DFT results

Within DD-PBE0 on HSE06 geometries, a Sc–Zn defect pair (Sc_Ga–Zn_Ga) in wurtzite gallium(III) nitride (charge 0, spin 1/2, about Cs symmetry, nucleus: Ga with 4 N at 1.93 to 1.96 Å, 1.95 Å from the atom with the most spin) is found to have a ⁶⁹Ga nuclear quadrupole coupling eQV_zz/h of 12.2 MHz and a Voronoi spin population of the atom of -0.005 electrons.